DFT results

Task: estimate the TASK result for an O vacancy near the interface of amorphous SiO2 on β-Ga2O3(-201) (1.0 Å into the β-Ga2O3 from interface 1, at a site bonded to 3 Ga) (remark: one site in one model; shallow levels aren't counted).
Answer: favoured charge state q at E_F = E_VBM of β-Ga2O3 2 e and stable charge state at E_F = CBM of β-Ga2O3 0.00 e